Computed values

Q: What does DFT (r2SCAN) give for the point defect P_{B} in cubic boron nitride (neutral charge state)?
A: The distance from P to B (the nearest B) is 1.88 Å and the stretching force constant between P and B (the nearest B) is 15.7 eV/Å².